Computed values

| Compound | Symmetry | Case | observed | Functional | Electron affinity χ [eV] |
|---|---|---|---|---|---|
| 2H-aluminum phosphide(10$\bar{1}$0) surface | - | 16.7-Å-thick slab | - | r2SCAN+D4 | 3.7 |
| MgO | Fm-3m | (110) surface, 11.9 Å film | MgO (Fm-3m): electron affinity 1 eV | PBE | 2.6 |
| SbAsO4 | - | N substituting for O (site 3 of 3) in a sheet, 1 in 16 | - | r²SCAN | 5.1 |
| t-hafnium oxide(100) surface | - | 16.2-Å-thick slab | HfO2 (phase not stated): electron affinity 2.7 eV | HSE06@PBE | 1.4 |